compound & symmetry & functional & remark & result \\
\hline
hexagonal Er$_{5}$Ge$_{3}$N & No. 193 & HSE06 & 4f levels left out & calculated bandgap energy 0.0 eV \\
rhombohedral Na$_{4}$BaSb$_{2}$ & No. 166 & r2SCAN+rVV10 & - & ΔE$_{f}$ -0.8 eV/atom \\